RPBE on r2SCAN geometries predicts that a Li-for-Al substitution (Li(Al)) in OsAl [Pm-3m, No. 221] (remark: not checked against measurements) has a solution energy of Li relative to bulk Li and bulk Al of 2.14 eV.

r2SCAN+rVV10 gives one CO2 molecule in amorphous TiSi₂O₆ network (most favorable site in one cell, center to nearest glass atom 2.62 Å before insertion, shortest contact after insertion 2.28 Å for O–Ti) (remark: not checked against measurements; a learned potential made the glass; bonds of the glass change; for the intact gas, which may also react with the glass; counted from a lower form of the glass) a binding energy of the dissolved species in the host (free gas as zero, negative if bound) of -0.38 eV and a change in zero-point energy on dissolution of 0.04 eV.

optB86b-vdW on r2SCAN geometries gives interstitial Ag in TiSi2 [Cmcm] (remark: not checked against measurements) an E_sol(Ag) vs. bulk Ag of 4.53 eV.

r2SCAN gives a Sc-for-Zr substitution (Sc(Zr)) in ZrC (zirconium carbide) [Fm-3m, No. 225] (chemical potentials bounded by the elemental phases or spontaneous vacancy formation, competing compounds not considered) (remark: not checked against measurements) a solution energy of Sc under Zr-rich conditions, relative to bulk Sc of -0.02 eV and a solution energy of Sc under C-rich conditions, relative to bulk Sc of -1.16 eV.

optB86b-vdW on r2SCAN geometries gives a Mg-for-Ti substitution (Mg(Ti)) in TiB₂ (titanium diboride) [P6/mmm, No. 191] (chemical potentials bounded by the elemental phases or spontaneous vacancy formation, competing compounds not considered) (remark: not checked against measurements; may not be converged with the cell's size) a solution energy of Mg under Ti-rich conditions, relative to bulk Mg of 3.14 eV and a solution energy of Mg under B-rich conditions, relative to bulk Mg of -0.15 eV.

r2SCAN gives Rh on Mo's site in MoN [Pnma] (rich limits set by the pure elements or spontaneous vacancies, ignoring other compounds) (remark: not checked against measurements; the perfect host can distort, which makes this less sure) a solution energy of Rh under Mo-rich conditions, relative to bulk Rh of 2.48 eV and a solution energy of Rh under N-rich conditions, relative to bulk Rh of 1.46 eV.

HSE06 on r2SCAN geometries predicts that atomic Ir incorporated interstitially in silicon-rich a-SiN:H ([H] = 13 at.%) (net charge -1, Fermi energy at midgap, cell average over ground-state sites) (remark: not checked against measurements; the glass is a bond-switching model) has a solution energy relative to a free Ir atom of -6.59 eV.

r2SCAN+rVV10 on r2SCAN geometries gives an extra Co atom in amorphous MgAl2O4 (charge +3, Fermi level at mid-gap, mean over cells' lowest sites) (remark: not checked against measurements; a learned potential made the glass) a solution energy with bulk cobalt as the reference state of 3.96 eV and a solution energy relative to a free Co atom of -0.94 eV.